We ran RPBE-D3//r2SCAN+rVV10 on pyrrole adsorbed on α-quartz SiO2(0001) with 9.7 geminal silanols per nm² (coverage 0.70 per nm², intact) (remark: the same calculation in r2SCAN+rVV10 missed its lab check) and found that its adsorbate binding energy Eb (more negative = stronger binding) is -0.43 eV.